Computed values

The recoil ejection of HfF from the surface of initially clean amorphous HfO2 in which O is replaced by 2 F, 7.5 per square nanometre (HfF launched outward along the surface normal with 8.571 eV, all its atoms at one velocity, 6 Hf-F surface bonds, Hf 1.82 Å below the highest atom, 1.19 nm² cell at 0 K, single run, the outgoing fragment being the kicked atoms with any ligands still hanging on, minus any that broke away) was studied in r2SCAN molecular dynamics (remark: may be off, as the trajectory didn't conserve energy well; a learned potential made the glass), where its height gained by the departing fragment at t = 344.33 fs equals 3.50 angstrom and its height gained by the departing fragment at t = 425.33 fs equals 4.01 angstrom.